DFT results

V_O near the amorphous-Al2O3/ZnO(11-20) interface, 1.7 Å into the amorphous Al2O3 from interface 1, at a site bonded to 3 Al, Fermi level at the VBM of ZnO, against O2 molecules by HISS (remark: one site in one model; a nearby site is lower; a lower state of another sort isn't counted; a lower structure may be missing; not checked against measurements) → formation energy (charge +2) -1.08 eV
atomic H adsorbed on Al-terminated γ-TiAl(110) precovered with 15.3 Al per nm², 1.37 nm² cell by optB88-vdW//rev-vdW-DF2 (remark: the same calculation in rev-vdW-DF2 missed its lab check on clean surfaces) → formation energy (against H2(g)) -0.39 eV, change in adsorption energy from the clean surface (positive if weaker) 0.16 eV
interstitial O near the interface of Hf0.5Zr0.5O2/SiO2 on Si(001), 4.6 Å into the amorphous Hf0.5Zr0.5O2 from interface 3, the second interface of SiO2 with Hf0.5Zr0.5O2, bonded to 1 Hf + 2 Zr at charge -2, Fermi level at the VBM of Si, against O2 molecules by HSE06 (remark: one site in one model; not converged with the cell's size; not checked against measurements) → formation energy (charge -2) -2.64 eV
interstitial H near the interface of amorphous HfO2 on amorphous In2O3, 0.6 Å into the amorphous In2O3 from interface 1, bonded to 1 O at charge +1, bonded to 2 Hf + 1 In at charge -1, Fermi level at the VBM of amorphous In2O3, against H2 molecules by HSE06 (remark: one site in one model; its depth differs with its charge; not checked against measurements) → formation energy (charge +1) -3.04 eV